Simulation summary

Task: estimate the r2SCAN meta-GGA result for the (11-20) surface of Pb4SnTe5 in R-3m (9.1 Å film).
Answer: mean distance to the nearest neighbour 3.038 Å, distance between the film's outermost nuclei 7.186 Å and shortest distance between two atoms 2.962 Å